Simulation summary

WC run on Ag2CuSn (P2_1/m) finished: density of states within about 0.2 eV of the Fermi level = 0.257 states/eV per atom
DFT-PBE run on Co3Fe (Pm-3m) (remark: not the ground state) finished: density of states within about 0.2 eV of the Fermi level = 1.027 states/eV per atom, mean Fermi velocity = 3.386 10⁵ m/s, spin polarisation near the Fermi level = -65.19 %, largest spin moment on one atom = 2.623 μB
DFT-PBE run on Sr2Pd2In (C2/c), -0.8% uniaxial strain along [001] finished: density of states within about 0.2 eV of the Fermi level = 0.427 states/eV per atom, energy relative to the unstrained cell = 0.274 meV/atom, uniaxial stress, positive in tension = -0.404 GPa
DFT (LDA) run on SbNbBi2Br2 (P-6m2) finished: density of states within about 0.2 eV of the Fermi level = 0.514 states/eV per atom
DFT-PBEsol run on Fe2Co7Ni (P3m1) finished: density of states within about 0.2 eV of the Fermi level = 1.023 states/eV per atom, spin polarisation near the Fermi level = -57.01 %, largest spin moment on one atom = 2.348 μB
DFT-PBE run on CaCu5-type YNi5 finished: density of states within about 0.2 eV of the Fermi level = 0.993 states/eV per atom, spin polarisation near the Fermi level = -33.36 %, largest spin moment on one atom = 0.389 μB
DFT-PBE run on fluorite-type CoSi2 (Fm-3m), +1.5% biaxial strain parallel to (001), zero out-of-plane strain finished: density of states within about 0.2 eV of the Fermi level = 0.365 states/eV per atom, mean Fermi velocity = 7.144 10⁵ m/s, energy relative to the unstrained cell = 6.542 meV/atom, mean in-plane stress, positive in tension = 5.340 GPa
r2SCAN+rVV10 run on Sb2GaP3 (P-6m2) finished: density of states within about 0.2 eV of the Fermi level = 0.317 states/eV per atom
DFT-PBE run on ordered PtSi0.5Ge0.5 (Pmc2_1) finished: density of states within about 0.2 eV of the Fermi level = 0.246 states/eV per atom
DFT-PBEsol run on hcp Rh finished: density of states within about 0.2 eV of the Fermi level = 1.728 states/eV per atom, mean Fermi velocity = 3.913 10⁵ m/s
DFT-r2SCAN run on SnTiReTe6 (Cm) finished: density of states within about 0.2 eV of the Fermi level = 0.358 states/eV per atom
PW91 run on bcc V, under 10 GPa finished: density of states within about 0.2 eV of the Fermi level = 1.699 states/eV per atom, mean Fermi velocity = 4.126 10⁵ m/s, Drude plasma energy (mean over directions) = 8.555 eV, resistivity times mean free path, ρλ (mean over directions) = 3.310 10⁻¹⁶ Ω m² [experiment: V (Im-3m) at ambient pressure: plasma energy = 5.2 eV]
revPBE run on La2ScBiO6 (P4/mmm), under 3 GPa finished: density of states within about 0.2 eV of the Fermi level = 0.457 states/eV per atom
MS2 run on TaSnS2Se2, sheet, biaxial in-plane strain ε = +1.6% finished: density of states within about 0.2 eV of the Fermi level = 0.392 states/eV per atom
DFT-r2SCAN run on TiCrAlC (P-3m1), +2% biaxial strain parallel to (0001), zero out-of-plane strain finished: density of states within about 0.2 eV of the Fermi level = 0.435 states/eV per atom
DFT (LDA) run on TiMo (Cmmm) finished: density of states within about 0.2 eV of the Fermi level = 1.062 states/eV per atom, energy relative to the Cmme structure = -81.17 meV/atom
DFT-PBE run on Zr5Al2C3 (R-3m), uniaxial ε_[0001] = -2.4%, ε⊥ = 0 finished: density of states within about 0.2 eV of the Fermi level = 0.279 states/eV per atom
TPSS run on cubic LaNiO3, under 2 GPa finished: density of states within about 0.2 eV of the Fermi level = 0.234 states/eV per atom
DFT (LDA) run on ZrMo3N4 (C2/m) finished: density of states within about 0.2 eV of the Fermi level = 0.512 states/eV per atom
TPSS run on RbTl2Bi (Fm-3m), biaxial ε∥ = +1.6%, (001) plane finished: density of states within about 0.2 eV of the Fermi level = 0.173 states/eV per atom, mean Fermi velocity = 5.564 10⁵ m/s
rSCAN run on Cd2PtZn (P4/mmm), biaxial ε∥ = -3.6%, (001) plane finished: density of states within about 0.2 eV of the Fermi level = 0.330 states/eV per atom
SCC-DFTB (tight binding) run on Ag (R-3m), -3% strain applied along the [1-100] axis finished: density of states within about 0.2 eV of the Fermi level = 0.344 states/eV per atom, mean Fermi velocity = 11.22 10⁵ m/s, energy relative to the unstrained cell = 2.236 meV/atom, uniaxial stress, positive in tension = -0.911 GPa
PBE+D3(BJ) run on AuBiH4 (Cmmm) finished: density of states within about 0.2 eV of the Fermi level = 0.244 states/eV per atom
vdW-DF run on NbWN2Cl2 (Cm) finished: density of states within about 0.2 eV of the Fermi level = 0.288 states/eV per atom